Calculated properties

monoclinic Pd<sub>3</sub>NiTi<sub>4</sub>Hf<sub>4</sub> (space group No. 6) was studied in r2SCAN, where its formation energy per atom equals -0.4 eV/atom.

The (11-20) surface of SrCa2Mg2Ga2 (space group R-3m) (12.1 Å film) was studied in HSE06, where its density of states N(E) averaged over approximately E<sub>F</sub> ± 0.2 eV equals 0.446 states/eV per atom.

Within r²SCAN+rVV10, substitutional Cr on the P site in orthorhombic Ag<sub>3</sub>PS<sub>4</sub> (silver thiophosphate) (space group No. 31) (on 1 of 4 sublattice sites) is found to have an energy of substitution of -0.1 eV.

Within PBEsol+DMFT, a neutral H interstitial defect in monoclinic Ti<sub>5</sub>NbO<sub>12</sub> (space group No. 12) (cell size N<sub>atoms</sub> = 36) (remark: doubtful: the result may have an error that comes from the set-up or the analysis) is found to have a maximum dynamically screened moment of a d shell in the paramagnetic state of 0.151 Bohr magnetons and a largest instantaneous d-shell magnetic moment of 1.372 Bohr magnetons.

Hf4AuSiC2 (space group Amm2) was studied in r2SCAN, where its atomic volume equals 16 Å³/atom.

The (100) surface of tetragonal Al<sub>8</sub>In (space group No. 139) (film thickness 8.8 Å) was studied in LDA, where its density of states N(E) averaged over approximately E<sub>F</sub> ± 0.2 eV equals 0.394 states/eV per atom.

Within rSCAN, trigonal AlCo<sub>2</sub>Si<sub>2</sub> (space group No. 164) is found to have a density of states N(E) averaged over approximately E<sub>F</sub> ± 0.4 eV of 0.322 states/eV per atom.

A (101) film of La3Ti2N6 (about 8 Å thick (on the ordered crystal's own axes), with Cr for the outermost Ti) was studied in r2SCAN, where its net magnetization equals 0.1 μB/atom.

Within HSE06, trigonal BiSnSe (space group No. 156) is found to have a theoretical minimum direct band gap of 0.410 eV.

The (110) surface of CdSbO2Cl (space group P21/m) (6.6 Å film) was studied in SG4, where its CBM depth below vacuum equals 3.7 eV.

Within HSE06, a neutral Ga antisite on the Au site in tetragonal Ga<sub>3</sub>Au<sub>4</sub>La (space group No. 123) (32-atom simulation cell, with respect to the elemental phases) (remark: doubtful: it includes the strain energy of another functional's geometry) is found to have an E<sub>f</sub> of 0.0 eV.

Within r²SCAN+D3(BJ), a sheet of GaAlSeS (space group P3m1) (2 layers) (remark: doubtful) is found to have a CBM depth below vacuum of 3.3 eV.

ZnHgV2O7 (space group C2) was studied in HSE06, where its theoretical band-gap energy equals 3.4 eV.

Within N12, a neutral missing Si atom (4-fold site) in tetragonal ZnCu<sub>4</sub>Ca<sub>2</sub>Si<sub>3</sub> (space group No. 115) (cell size N<sub>atoms</sub> = 30) is found to have a density of states N(E) averaged over approximately E<sub>F</sub> ± 0.4 eV of 0.429 states/eV per atom.

Within HSE12s, the (010) surface of CdSnGe2O6 (space group C2/c) (10.0 Å film) is found to have a valence band maximum below the vacuum level of 6.0 eV.

Within PET-MAD-S 1.6 (machine-learned potential), the (110) surface of Sc4RuAg3 (space group P4/mmm) (4.6 Å film) is found to have a γ<sub>surf</sub> of 1.4 J/m2.